Task: estimate the r2SCAN with spin–orbit coupling result for α-Na2PtO3 (C2/c).
Answer: undoped Seebeck coefficient with scattering by density of states (900 K) -726 μV/K

Q: What does r2SCAN with spin–orbit coupling give for ScCoC2 (P4/nmm) (remark: The undoped crystal's own electrons and holes change the coefficient by 10 μV/K or more up to 10²⁰ per cm³ at 300 K, up to 10²¹ at 600 K and up to 10²¹ at 900 K, and the second set's often at heavier doping and lower temperature too. Those values, of which some even have their sign reversed, hang on the overlap, and on giving electrons and holes the same relaxation time. r2SCAN can close a real gap)?
A: The undoped Seebeck coefficient with scattering by density of states (300 K) is -7 μV/K, the undoped Seebeck coefficient with scattering by density of states (600 K) is -16 μV/K and the undoped Seebeck coefficient with scattering by density of states (900 K) is -21 μV/K.